[DFT-r2SCAN] a-HfO2/a-SiO2 interface with a nearby oxygen vacancy, 1.3 Å into the amorphous HfO2 from interface 2, total charge 0, reaction: the O vacancy + H2 → 2 H on its cations (remark: one path at one site in one model; not checked against measurements): energy of the initial state relative to the neutral site alone and H2 in the gas = 1.39 eV, energy of the transition state relative to the neutral site alone and H2 in the gas = 1.49 eV, energy of the final state relative to the neutral site alone and H2 in the gas = -0.81 eV